Calculated properties

crystal; symmetry; system; measured; method; result
InAl5As5Sb; Cm; neutral Sb-on-As antisite (site 5 of 5), 36-atom cell; -; hybrid DFT (HSE06); "calculated largest eigenvalue gap in the neighborhood of the Fermi level 1.509 eV; calculated occupied-unoccupied gap 1.509 eV"
Al3N8Sc5; P2/m; -; -; optB88-vdW; "calculated largest eigenvalue gap in the neighborhood of the Fermi level 0.437 eV; calculated occupied-unoccupied gap 0.437 eV"
CdZn3S2Se2; Pm; neutral S-on-Cd antisite, 32-atom cell; -; HISS; "calculated largest eigenvalue gap in the neighborhood of the Fermi level 2.672 eV; calculated occupied-unoccupied gap 2.672 eV"
monoclinic zirconium(IV) oxide; -; W atom occupying a Zr lattice site (W_Zr), 1 of 8 replaced; undoped ZrO2 (monoclinic, P21/c): band gap = 5.83 eV (direct); DD-PBE0; "calculated largest eigenvalue gap in the neighborhood of the Fermi level 2.602 eV; calculated occupied-unoccupied gap 2.593 eV; total magnetic moment per cell 2 Bohr magnetons"